Simulation summary

1. amorphous InGaZnO_x (In/Ga/Zn molar ratio 1/3/6), O atom (bonded to 2 Ga and 1 Zn at 1.81 to 1.97 Å), no defects, quench #1: LAK on r²SCAN geometries (remark: such values missed their lab check; a learned potential made the glass) C_Q(¹⁷O) 5.35 MHz
2. amorphous InGaZnO_x (In/Ga/Zn molar ratio 2/2/1), O atom (bonded to 1 In, 1 Ga and 2 Zn; 3.88 Å from the defect) at interstitial H (charge +1; as a hydroxyl; nearest metals In at 2.5 Å, In at 2.7 Å, In at 2.7 Å, In at 2.7 Å and Zn at 2.7 Å): LAK on r²SCAN geometries (remark: such values missed their lab check; a learned potential made the glass; includes a lasting rearrangement of the glass) C_Q(¹⁷O) 3.13 MHz
3. amorphous InGaZnO_x (In/Ga/Zn molar ratio 4/2/3), O atom (bonded to 2 In and 2 Ga; 3.41 Å from the defect) at an O vacancy holding two H (charge 0; as two H on metals; the missing O was bonded to 4 In; nearest metals In at 2.1 Å, In at 2.2 Å, In at 2.6 Å, In at 2.6 Å and In at 3.3 Å): HSE06 on r²SCAN geometries (remark: such values missed their lab check; a learned potential made the glass) C_Q(¹⁷O) -2.13 MHz
4. amorphous In-Zn mixed oxide with a molar In-to-Zn ratio of 1:5, O atom (bonded to 2 In and 3 Zn; 3.31 Å from the defect) at an O vacancy (charge 0; the missing O was bonded to 1 In and 3 Zn; nearest metals Zn at 1.7 Å, Zn at 1.8 Å, Zn at 2.1 Å, In at 2.2 Å and Zn at 2.9 Å): r²SCAN (remark: such values missed their lab check; a learned potential made the glass; it may ionize in a larger cell; the sign means little, as η is near 1) C_Q(¹⁷O) -2.75 MHz, electric field gradient asymmetry parameter 0.90